DFT results

When HTeY (P63/mmc) is calculated with optPBE-vdW, the calculated E_g (direct) is 1.818 eV.
We ran mBEEF on Ga5P4Sb (R3m) (remark: doubtful: the gap is so narrow that the bands may be inverted) and found that its harmonic mean of the directional hole effective masses is 0.192 m₀.
When MoNa2O2Te2 (C2/c) is calculated with DFT (r2SCAN) (remark: doubtful), the harmonic mean of the directional hole effective masses is 1.149 m₀.
When La4O4STe (Cmmm) is calculated with DFT (LDA), the calculated E_g (direct) is 2.351 eV.
When Fe2CoZn (P4mm) is calculated with hybrid DFT (HSE06), the calculated band gap is 0.00 eV.
We ran hybrid DFT (HSE06) on Cu3Si (P4/mmm) (on the lattice of Ru3Si) and found that its calculated band gap is 0.00 eV.
When CdMg2Te3 (Cmc21) is calculated with r²SCAN+D3(BJ)-ATM, the static relative permittivity is 8.1.
We ran DFT (PBEsol) on Ba3CaFe2Se9 (P3m1) (remark: not the ground state) and found that its electronic DOS in a window of about ±0.4 eV centered on the Fermi energy is 0.705 states/eV per atom and its largest on-site spin moment is 2.740 Bohr magnetons.
When F2OS (P1) is calculated with DFT (LDA), the lowest optical phonon frequency at Γ (imaginary shown as negative) is 112.2 cm^-1.
We ran EAM (force field) on Ag3AuTa6 (Amm2) (remark: doubtful: it relaxed to a cell whose proportions differ from the given one's by over 8%) and found that its G_VRH is 45.79 GPa, its VRH Young's modulus is 124.2 GPa, its highest Γ-point phonon frequency of the simulation cell is 164.8 cm^-1, its mixing energy relative to Ta3Au2 and Ta3Ag2 in the I4/mmm structure is -5.406 meV atom⁻¹, its Poisson's ratio ν_H in the Hill approximation is 0.356 and its longitudinal acoustic velocity (polycrystalline average) is 3.746 km s⁻¹.
We ran DFT (PBEsol) on At2Cs2K2O (I4/mmm) and found that its ΔH_f is -1.35 eV/atom.
We ran DFT (PBEsol) on Ca3Cu2Mg (P4/mmm) (-0.5% biaxial strain in the (100) plane) (remark: without LO-TO splitting) and found that its highest-frequency Γ mode without LO–TO splitting is 212 cm^-1.